Formula & Case & Method & Remark & Isotropic ⁷⁵As hyperfine coupling a [MHz] & Axial ⁷⁵As hyperfine coupling b (A∥ = a + 2b) [MHz] \\
\hline
GaAs & fluorine-for-arsenic substitution (F_As), charge +1, spin 1/2, about Cs symmetry, nucleus: As with 4 Ga at 2.45 to 2.48 Å, 2.48 Å from the atom with the most spin & DFT-HSE06 & this charge is never the stable one; the isotropic part lacks core polarization; in a test radical the isotropic part was over 25% off the all-electron value & 62.9 & 11.2 \\